gaseous TeOCl2, name: dichlorooxotellurium by binary-encounter-Bethe (BEB) theory on Hartree-Fock orbitals with an ωB97M-V threshold (remark: not checked against measurements) → total electron impact ionisation cross-section at 12 eV 0.155 Å², total electron impact ionisation cross-section at 15 eV 1.08 Å², total electron impact ionisation cross-section at 20 eV 3.70 Å², total electron impact ionisation cross-section at 30 eV 7.32 Å², total electron impact ionisation cross-section at 50 eV 10.4 Å², total electron impact ionisation cross-section at 70 eV 11.1 Å²
gas-phase reaction Rh(thd)3 + H2 → RhH(thd)2 + Hthd, thd: 2,2,6,6-tetramethyl-3,5-heptanedionato by PBE0-D3(BJ) (remark: not checked against measurements) → enthalpy of reaction at 298 K 66.7 kJ/mol, ΔS(298 K, 1 bar) for the reaction 105 J/(mol K)
formation of CCCC* and C2* from open-chain C6* on NiAl(110) terminated with both Al and Ni atoms, chain-C6: a chain of bare carbon atoms by rev-vdW-DF2 → C–C separation in the transition state of the bond undergoing scission 2.07 Å, ν_imag of the transition state (magnitude, slab frozen) 381 cm⁻¹, net Bader charge on the adsorbate in the activated complex -3.84 e, ZPE difference between transition state and initial state -0.03 eV
antipolar orthorhombic (Pbca) ZrO2 with Mg on 3.12% of the cation sites and compensating vacancies on 1.56% of the O sites, clamped to the polar phase's (111) plane at -3% biaxial strain, in its own lowest orientation, one quasi-random Zr31MgO63 cell by LDA (remark: not checked against measurements) → energy relative to the polar orthorhombic Pca2_1 film -20.0 meV per formula unit
gas-phase reaction SiHF3 → SiF2 + HF by ωB97M(2)//PBE0-D3(BJ) (remark: not checked against measurements) → enthalpy of reaction at 298 K 281.7 kJ/mol
alpha-cristobalite SiO₂ (101) surface, single silanol coverage 4.9 /nm², reaction O-H* + Hf(OEt)4 → O-Hf(OEt)3* + EtOH (first ligand exchange), surface cell area 1.63 nm² by RPBE//r2SCAN+rVV10 (remark: not checked against measurements) → reactant adsorption energy (negative if bound) 0.57 eV, energy of the separated products relative to the separated reactants -0.12 eV, energy of the separated products relative to the separated reactants, at the best site found -0.04 eV, E_rxn with the gaseous product still adsorbed, relative to the separated reactants 0.05 eV, E_des of the gaseous product -0.17 eV
gaseous tetrakis(diethylamido)zirconium (Zr(NEt2)4), C atom (bonded to 2 H, N and C; one of 8 alike), free molecule by RPBE ΔSCF on r2SCAN+rVV10 geometries (remark: its lab check passed, but lacked some of these elements) → C 1s BE (vs. E_vac, one-point calibration to experiment) 290.60 eV, C 1s BE shift from C with 4 bonded H neighbors in CH₄ vapor -0.24 eV
gas-phase unimolecular decomposition of the IrH₂Cl cation to IrH₂ + Cl⁺ by ωB97M-V//ωB97X-D3(BJ) (remark: not checked against measurements) → 0 K dissociation energy 7.29 eV
rutile TiO₂, epitaxial (110) film at -2% misfit strain, orthorhombic Imma by r2SCAN+rVV10 (remark: not checked against measurements) → ⟨Ti–X⟩ bond length 1.928 Å, shortest Ti bond length 1.866 Å, effective number of nearest neighbors around Ti 5.8, maximum deviation of titanium from its ideal crystallographic position 0.14 Å, maximum deviation of oxygen from its ideal crystallographic position 0.03 Å
O-deficient, Be-doped monoclinic ZrO₂ (P21/c), 3.12% of cation sites holding Be and 1.56% of O sites empty for charge neutrality, film constrained in plane to the (111) net of the polar phase, biaxially strained by +2%, own lowest-energy orientation, alloy modeled by one Zr₃₁BeO₆₃ SQS by r2SCAN+rVV10 → volume per cation site 33.93 Å3, in-plane film stress, averaged over the two in-plane directions (tensile > 0) -0.8 GPa
bare α-Al₂O₃ (0001) substrate, I atom (in HfI3; bonded to Hf, and to Al of the surface; one of 3 alike) of reacted HfI4 (split into HfI3 (on Al and O) and I (on Al)), 0.73 nm⁻² coverage by HSE06 ΔSCF on r2SCAN+rVV10 geometries (remark: its lab check passed, but had no case like this; other products may be lower) → I 3d5/2 XPS binding energy referred to the vacuum level of the surface before adsorption and calibrated to a single measured peak 625.71 eV
magnesium- and titanium-codoped wurtzite GaN, with 16.7% and 16.7% of cation sites occupied, respectively, (0001) film, εxx = εyy = 0%, single SQS cell (Ga₃₂Mg₈Ti₈N₄₈) by LDA (remark: not checked against measurements) → basal-plane static dielectric constant at fixed strain 11.16, clamped static relative permittivity along the c axis 12.98
amorphous indium gallium zinc oxide with an atomic ratio of In:Ga:Zn = 2:1:2, Zn atom (bonded to 4 O; 3.50 Å from the defect) at interstitial H (charge -1; as H on metal; nearest metals In at 1.9 Å, In at 2.0 Å, Zn at 3.1 Å, Zn at 3.3 Å and Zn at 3.5 Å) by HSE06 on r2SCAN geometries (remark: such values missed their lab check; a learned potential made the glass; usually not the lowest form at this charge; includes a lasting rearrangement of the glass) → ⁶⁷Zn C_Q -23.9 MHz
SiO2 on the polar faces of 4H-SiC (model 3), C atom (bonded to 3 Si at 1.96 to 1.97 Å; 0.0 Å from the defect's centre; 0.4 Å into the amorphous SiO2 from the interface at the Si face (0001) of 4H-SiC) at a C dangling bond (backed by three Si, a C adatom on the hollow site) (charge 0; spin moment 1 μB; 0.4 Å into the amorphous SiO2 from the interface at the Si face (0001) of 4H-SiC) in a stack by HSE06 (remark: one small model of the interface) → IAO-derived net atomic charge q(C) in the ground state -0.66 e
gas-phase electron-impact dissociative ionization e + TaCl₃I → TaCl₂I⁺ + Cl + 2e by CCSD(T)//ωB97X-D3(BJ) (remark: not checked against measurements) → thermochemical threshold at 0 K 11.67 eV
gas-phase dissociative electron attachment e⁻ + ZnH(OMe) → ZnH + OCH3⁻ by B2GP-PLYP-D3(BJ)//ωB97X-D3(BJ) (remark: not checked against measurements) → thermochemical threshold at 0 K 2.23 eV